- SnNi3S2Se2 [C2, No. 5], neutral S antisite on the Sn site, 32-atom supercell: PBEsol density of states within about 0.4 eV of the Fermi level 0.731 states/eV per atom
- MgLaCuGa2 [I-4m2], (100) surface, 6.4 Å film: PBEsol surface energy 1.26 J/m²
- Fe3Pt4Ni2 [C2/m], (100) surface, 15.7 Å film: r2SCAN (remark: doubtful: the result may have an error that comes from the set-up or the analysis) largest spin moment on one atom 3.388 μB
- CaGe2As2 [R-3m, No. 166], atomically thin sheet, 2-layer slab: HSE06 theoretical smallest direct gap 0.521 eV
- MgIrP [Pnma, No. 62], neutral P vacancy, relative to the pure elements, supercell of 24 atoms: HSE06 (remark: doubtful: it includes the strain energy of another functional's geometry) defect formation energy 1.06 eV
- (11-20) zinc(II) selenide surface [R3m, No. 160], t_film = 10.0 Å: r2SCAN surface energy 0.40 J/m² [expt.: ZnSe (F-43m): surface energy 0.6 J/m² ((110) face, fracture energy, fracture experiments)]
- Y4Ni3RuGa [Cm, No. 8]: MACE-MPA-0 (machine-learned potential) volume 20.0 Å³ per atom
- Ga3SeS2 [Cm, No. 8]: PET-OMAD-S+D3(BJ) (machine-learned potential) shear modulus (Hill average) 23.43 GPa, Young's modulus (Hill average) 59.02 GPa, Poisson's ratio (Hill average) 0.259